DD-PBE0 on HSE06 geometries gives the (Mg_Si + Cl_C) complex in 4H-SiC (4H polytype, charge 0, spin 1/2, on the hexagonal site of C and the quasi-cubic site of Si, about C1 symmetry, nucleus: C with 4 Si at 1.83 to 1.90 Å, 1.83 Å from the atom with the most spin, the higher in isotropic coupling's size of 2 such) an A_iso(¹³C) of 27.8 MHz, a dipolar ¹³C hyperfine coupling constant T (A∥ = a_iso + 2T) of 2.11 MHz and an integrated spin magnetization in the atom's Voronoi volume of 0.031 electrons.